Simulation summary

| crystal | case | theory | remark | lg(k/s⁻¹) for the reaction starting from the adsorbed state, 250 °C |
|---|---|---|---|---|
| pristine W(110) | reaction HfCl4 → HfCl3* + Cl* at a full inhibitor layer of 1,3-diisopropylimidazol-2-ylidene (bound by IiPr → C9H15N2* + ½ H2; 1.3 per nm²), less one molecule per cell,, 1.48 nm² supercell, gas pressure 10 Pa | transition-state theory on optB88-vdW//r²SCAN+rVV10 | not checked against measurements; from a constrained structure, not a true saddle; with estimated vibrations | 7.8 |
| amorphous SiO$_{2}$ surface bearing 4.1 OH groups per nm² | reaction O-[C5H13O2Si]* + Hf(OtBu)4 → O-Hf(OtBu)3* + [C5H13O2Si]OtBu (Hf(OtBu)4 = tetrakis(tert-butoxo)hafnium) at a full inhibitor layer of trimethoxy(propyl)silane (bound by Si(nPr)(OMe)3 + H* → SiC5H13O2* + CH4O; 2.8 per nm²), 1.45 nm² supercell, gas pressure 10 Pa | transition-state theory on HSE06-D3(BJ)//r²SCAN+rVV10 | not checked against measurements; from a constrained structure, not a true saddle; one patch of a glass that a learned potential made; the slab has a lower form; with estimated vibrations | -46.7 |
| amorphous Al2O3 with 7.2 OH per nm² | reaction triazole → C2H2N3* + H* (by N-H scission; triazole = 1,2,4-triazole), 1.11 nm² cell, gas at 10 Pa | transition-state theory on rev-vdW-DF2//r²SCAN+rVV10 | this method missed its lab check on sticking probabilities; includes a surface proton's move; one patch of a glass that a learned potential made; other bonds change too; the slab has a lower form; with estimated vibrations | 4.4 |
| amorphous Si$_{3}$N$_{4}$ with 4.3 NH$_{2}$ and 4.3 NH per 100 Å² of surface | reaction N-H* + CoCp(CO)2 → N-Co(CO)2* + CpH (CoCp(CO)2 = dicarbonyl(cyclopentadienyl)cobalt), 1.16 nm² supercell, gas pressure 10 Pa | transition-state theory on optB88-vdW//r²SCAN+rVV10 | r2SCAN+rVV10 missed its lab check on sticking probabilities; its edge-sharing tetrahedra may be unusually reactive; one patch of a glass that a learned potential made; the slab has a lower form; with estimated vibrations | -4.3 |
| pristine Cu(111) | reaction EtI → C2H4I* + H* (by C-H scission; EtI = iodoethane), 0.88 nm² supercell, gas pressure 10 Pa | transition-state theory on optB88-vdW//r²SCAN+rVV10 | r2SCAN+rVV10 missed its lab check on sticking probabilities; a lower path may exist; with estimated vibrations | -1.0 |
| Cu native-oxide surrogate, Cu$_{2}$O(100) with 5.6 bridging OH per square nanometer | reaction O-[C6H11]* + Hf(NMe2)4 → O-Hf(NMe2)3* + [C6H11]NMe2 (Hf(NMe2)4 = tetrakis(dimethylamido)hafnium) at a full inhibitor layer of 3-hexyne (bound by hexyne + H* → C6H11*; 2.8 per nm²), less one molecule per cell,, 1.43 nm² supercell, gas pressure 10 Pa | transition-state theory on optB88-vdW//r²SCAN+rVV10 | not checked against measurements; an unconfirmed saddle; with estimated vibrations | -7.6 |
| pristine Ru(0001) | reaction [C4H9S]* + TiCl4 → Cl* + [C4H9S]TiCl3 at a full inhibitor layer of butanethiol (bound by BuSH → C4H9S* + ½ H2; 5.7 per nm²), less one molecule per cell,, 1.57 nm² supercell, gas pressure 10 Pa | transition-state theory on optB88-vdW//r²SCAN+rVV10 | not checked against measurements; each molecule is taken to wait as the bound ion; from a constrained structure, not a true saddle; the adsorbed precursor is ionized, so this holds only at about one per cell; the products lie above the transition state; the top may be a constrained point on the way into the layer; with estimated vibrations | 4.8 |
| amorphous HfO2 with 6.7 OH per nm² | reaction O-[C3H9Si]* + Ru(EtCp)2 → O-Ru(EtCp)* + [C3H9Si]EtCp (Ru(EtCp)2 = bis(ethylcyclopentadienyl)ruthenium) at a full inhibitor layer of (dimethylamino)trimethylsilane (bound by SiMe3(NMe2) + H* → SiC3H9* + C2H7N; 2.5 per nm²), less one molecule per cell,, 1.19 nm² cell, gas at 10 Pa | transition-state theory on optB88-vdW//r²SCAN+rVV10 | not checked against measurements; a higher saddle may lie on the way; an unconfirmed saddle; one patch of a glass that a learned potential made; with estimated vibrations | -27.7 |